Crystal & System & Method & Remark & Result \\
\hline
a-TiO2 with an OH site density of 4.1 sites/nm² & reaction [C4H12NSi]* + Ru(tmm)(CO)3 → [C4H12NSi]Ru(tmm)(CO)2* + CO (Ru(tmm)(CO)3 = tricarbonyl(trimethylenemethane)ruthenium) at a full inhibitor layer of bis(dimethylamino)dimethylsilane (bound by SiMe2(NMe2)2 + H* → SiC4H12N* + C2H7N; 2.0 per nm²), less one molecule per cell,, 1.46 nm² periodic slab model & ωB97M-V//r²SCAN+rVV10 & not checked against measurements; an unconfirmed saddle; one patch of a glass that a learned potential made & ΔETS (vs. separated reactants) 1.24 eV; activation barrier relative to the adsorbed state 2.10 eV \\
gaseous AsFCl2 & name: dichlorofluoroarsine & binary-encounter-Bethe (BEB) theory on Hartree-Fock orbitals with an ωB97M-V threshold & not checked against measurements & total electron-impact ionization cross section at the peak 9.78 Å²; peak position of the electron-impact ionization cross section 77 eV \\
gaseous NiFCl⁻ & anion of: chlorofluoronickel & ωB97M-V//ωB97X-D3(BJ) & - & multiplicity of the electronic ground state 2 \\
electron-induced dipolar dissociation of gaseous Si(SH)3 into Si(SH)2⁺ and SH⁻ & - & r²SCAN-D4//ωB97X-D3(BJ) & not checked against measurements & reaction threshold energy from thermochemistry at 0 K 8.38 eV \\